## orthorhombic Ho₂Ni₂Al (space group Immm)
r2SCAN results
44 component of the elastic stiffness tensor in Voigt notation: 23.4 GPa
55 component of the elastic stiffness tensor in Voigt notation: 37.7 GPa
66 component of the elastic stiffness tensor in Voigt notation: 58.5 GPa

## rhombohedral Sc₄Ir₂Pd (space group R-3m)
r2SCAN results
3d-projected local density of states at the Fermi level per eV per scandium atom: 0.51
5d-projected local density of states at the Fermi level per eV per iridium atom: 0.12
4d-projected local density of states at the Fermi level per eV per palladium atom: 0.058

## monoclinic LaCoB₅O₁₀ (space group P2₁/c)
HSE06 results
maximum absolute local magnetic moment on Co (atomic-sphere integration): 2.65 μB

## monoclinic NaBaPdF₆ (space group C2)
r2SCAN results
electron effective mass along [101]: 5.5 m_e

## Pb3O(OH)2I2 (space group C2/m)
r2SCAN shifted to the HSE06 gap results
direct-transition absorption onset at α = 1 × 10⁴ cm⁻¹: 3.46 eV
calculated absorption edge offset above Eg: 0.30 eV
direct-transition absorption onset at α = 10 × 10⁴ cm⁻¹: 4.00 eV
α at 589 nm (direct transitions only): 0.00 per μm
maximum theoretical PV efficiency for a 0.5-micrometer-thick absorber (direct absorption only): 1.3 %

## orthorhombic MnAu₄ (space group Immm)
r2SCAN results
imaginary part of the dielectric constant due to interband transitions at 3 eV: 12
imaginary part of the dielectric constant due to interband transitions at 5 eV: 5.3

## tetragonal Co₂MnGe (space group P4/mmm)
r2SCAN results
⟨ε2^inter⟩ (800–2500 nm): 25

## orthorhombic Ca₄Ga₃Al (space group Pmm2)
r2SCAN results
imaginary part of the dielectric constant due to interband transitions at 3 eV: 8.4
imaginary part of the dielectric constant due to interband transitions at 5 eV: 5.6

## K2LiAlCl6 (space group Fm-3m)
r2SCAN results
mean Bader effective charge QB of K: 0.89 e
mean Bader effective charge QB of Li: 0.92 e
mean Bader effective charge QB of Al: 2.48 e
mean Bader effective charge QB of Cl: -0.86 e

## tetragonal LaNi₂Si₃ (space group I4/mmm)
r2SCAN results
ε′(633 nm): 1.3
ε2 at 633 nm: 13

## monoclinic C₉H₅Cl₂NO (space group P2/c)
r2SCAN+rVV10 results
effective electron mass in the b direction: 4.0 m_e
effective mass of electrons at an angle of 18° to the crystallographic c axis: 7.4 m_e
mn* at 18° to the bc-plane normal: 16 m_e

## rhombohedral Cs₆PbI₈ (space group R-3)
r2SCAN+rVV10 results
E above hull: 35 meV/atom
E_coh: 2.86 eV per atom
density ρ: 4.31 g/cm3
formation energy with SOC: -1.537 eV per atom